DFT results

## a free-standing (101) film of 8 cation layers cut from polar orthorhombic (Pca21) Hf0.5Zr0.5O2, polar axis c, Hf and Zr in alternate planes, with 2 H2O taken up on each face per 37 Å² cell
r2SCAN+rVV10 results
remark: not checked against measurements; it may have no barrier to the lower form; sensitive to the arrangement of H; only metastable; the k-mesh can miss a band edge
bulk-referenced electron affinity (positive polarization face): 0.40 eV
χ (bulk CBM, P⁻ surface): 3.39 eV

## monoclinic ZrO₂ in P2₁/c, No. 14, O-site C (C_{O}), charge +3, spin 1/2, on the O site with 3 Zr at a mean 2.09 Å, about C1 symmetry, nucleus: Zr with 6 O at 2.03 to 2.32 Å and 1 C at 2.48 Å, 2.48 Å from the atom with the most spin
HSE06 results
f-projected spin magnetization within the atom's PAW sphere: 0.001 electrons

## (2×2)-O/Ru(0001) (0.25 ML, hcp hollow), surface Ru atom (bonded to H, O and 9 Ru, and to Si of the adsorbate; 1.0 Å below the adsorbate-free surface's top heavy atom; one of 2 alike) beside reacted SiH3(NMe2) (split into C2H7NSi (on Ru) and 2 × H (on Ru)), 0.99 nm⁻² coverage
RPBE ΔSCF on r2SCAN+rVV10 geometries results
remark: its lab check passed, but had no case like this; other products may be lower
binding energy of the Ru 3d5/2 photoemission line (zero at the Fermi level, calibrated using one measured line): 279.96 eV
XPS chemical shift of Ru 3d5/2 from the substrate component: -0.04 eV

## CH₃CH(CH₃)NC(CH₃)O* + O* -> CH₃CH(CH₂)NC(CH₃)O* + OH* on Co (0001)
harmonic transition-state theory on RPBE//rev-vdW-DF2 results
log10 of the forward rate constant in s⁻¹ at 200 °C, per site at unit coverages: -3.7
log10 of the forward rate constant in s⁻¹ at 300 °C, per site at unit coverages: -0.8
log10 of the forward rate constant in s⁻¹ at 400 °C, per site at unit coverages: 1.2
log₁₀(k_−1/s⁻¹), reverse step, per site with θ = 1 for each reacting adsorbate, T = 300 °C: 4.2

## gas-phase electron-impact dissociative ionization e + COBr₂ → CBr₂⁺ + O + 2e
CCSD(T)//ωB97X-D3(BJ) results
remark: not checked against measurements
thermochemical threshold E_th(0 K): 16.01 eV

## an isolated pair of neutral Ca and Ru atoms, lowest electronic state found, relative to the separate atoms
scalar-relativistic PBE0 results
remark: not checked against measurements
interaction energy at a separation of 0.6 Å: 883.1 eV
interaction energy at a separation of 0.7 Å: 523.0 eV
interaction energy at a separation of 0.8 Å: 303.3 eV
interaction energy at a separation of 0.9 Å: 178.7 eV
interaction energy at a separation of 1 Å: 107.9 eV
interaction energy at a separation of 1.1 Å: 66.17 eV

## bixbyite In₂O₃ in Ia3̄, No. 206, O-site Cl (Cl_{O}), charge +1, defect conc. 1E20 cm-3, w/o free-carrier scattering
PBEsol (partly with r2SCAN force constants) + T-matrix and Boltzmann transport results
remark: the same calculation in r2SCAN missed its lab check on dopants that give free carriers; the defect's scattering is probably a little low
lattice thermal conductivity κ_L at 300 K for a boundary mean free path of 20 nm: 3.34 W/(m K)
lattice thermal conductivity κ_L at 300 K for a boundary mean free path of 100 nm: 5.43 W/(m K)
lattice thermal conductivity κ_L at 300 K for a boundary mean free path of 1000 nm: 9.10 W/(m K)

## hydroxyl-terminated α-Al₂O₃(0001) (15.3 μ-OH/nm²), band of the bend of OH bonded to two Al and Hf (mixed with the bend of OH bonded to two Al; the 2nd highest in wavenumber of 3 such; 2 modes per cell) at the reacting site after the step O-H* + Hf(OMe)4 → O-Hf(OMe)3* + MeOH, simulation cell of 1.4 nm²
PBEsol results
remark: not checked against measurements; the product may have lower forms; rough, from few k-points
IR intensity per cell summed over both in-plane directions: 550 km/mol

## Rh(401) surface in Fm3̄m, No. 225, vicinal to (100), no surface reconstruction
RPBE on rescaled PBEsol geometries results
remark: not checked against measurements
workfunction: 4.6 eV
measured: Rh (Fm-3m): work function 4.98 eV (thermionic)

## loss of PH₃ from BCl₂(PH₃) to give BCl₂ in the gas phase
r2SCAN-D4//ωB97X-D3(BJ) results
remark: not checked against measurements
bond cleavage energy at 0 K: 0.93 eV

## amorphous InGaZnO4 of low density (4.75 g/cm³), O atom (bonded to 2 In and 1 Ga at 1.82 to 2.11 Å) (the lower in coupling of 2 such), defect-free, quenched sample 5
r²SCAN results
remark: such values missed their lab check; a learned potential made the glass
NQCC C_Q for ¹⁷O: 3.82 MHz
asymmetry parameter η of the electric field gradient tensor: 0.64

## monoclinic HfO₂, O-site As (As_{O}), at the O site with 3 Hf neighbors (average distance 2.08 Å), spin moment 1 μB in the 0 charge state and 0 μB in the -1 charge state
HSE06 results
remark: one charge is never the lowest (negative U); such values missed their lab check
reorganisation energy λ for q = 0, starting at the q = -1 equilibrium geometry: 0.93 eV
Huang–Rhys factor in charge state 0, starting from the geometry of charge state -1: 25
effective phonon energy at charge 0, 0/-1 configuration coordinate: 30 meV
reorganisation energy λ for q = -1, starting at the q = 0 equilibrium geometry: 0.96 eV
Huang–Rhys factor in charge state -1, starting from the geometry of charge state 0: 25
effective phonon energy at charge -1, 0/-1 configuration coordinate: 31 meV